First-principles data

* AgPbSeF (space group P4/nmm), -0.5% biaxial strain in the (001) plane: DFT-HSE06 computed smallest valence-to-conduction band gap at the same k-point 2.417 eV